LDA gives rock-salt CdO (-3% uniaxial strain along [001]) a calculated VBM–CBM gap of 0.0 eV. Experimentally, unstrained CdO (Fm-3m) has an optical gap of 2.5 eV (direct).
SCAN gives SnLa₂CaO₆ (No. 148) a formation energy from the elements of -3.2 eV per atom.
HSE06 predicts that HfSc₂SrO₆ (No. 148) has a calculated VBM–CBM gap of 6.1 eV.
LDA gives SnKP (No. 186) (remark: without LO-TO splitting) a maximum zone-center phonon frequency (no LO-TO splitting) of 320 cm⁻¹.
PBEsol+DMFT predicts that Ir3Co (I4/mmm) (+2% uniaxial strain along [001]) has a calculated VBM–CBM gap of 0.0 eV.
PBEsol gives Ir₃FeHf₂ (No. 65) (-0.75% uniaxial strain along [001]) a magnetic moment of 0.4 Bohr magnetons per atom.
LDA predicts that Pb2RuTaO6 (P4/mmm) (at 10 GPa) (remark: doubtful: the smearing may have much effect on the result) has a DOS near EF (about ±0.2 eV) of 0.441 states/eV per atom and a max. atomic spin moment ms of 0.000 Bohr magnetons.
LDA predicts that OsLiCs₂C₆N₆ (No. 225) (remark: doubtful: the smearing may have much effect on the result) has a DOS near EF (about ±0.4 eV) of 0.438 states/eV per atom and a max. atomic spin moment ms of 0.000 Bohr magnetons.
PBEsol predicts that scheelite-type BaWO4 (I41/a) (-1.5% biaxial strain in the (001) plane) has an elastic strain energy of 3.123 meV per atom and an average in-plane stress (tensile positive) of -1.762 GPa.
r2SCAN gives BaCu2O2 (I41/amd) (+2% uniaxial strain along [100]) a hole effective mass mh* harmonically averaged over directions of 0.956 m₀, an elastic strain energy of 1.336 meV per atom and a tension-positive uniaxial stress of 1.425 GPa.
PET-OMat-S (machine-learned potential) gives HgMn₂S₂Te (No. 119) (remark: not the ground state; without LO-TO splitting) a maximum zone-center phonon frequency (no LO-TO splitting) of 262 cm⁻¹.
PBEsol gives BiSc₃N (No. 221) a V/N of 18 Å³ per atom.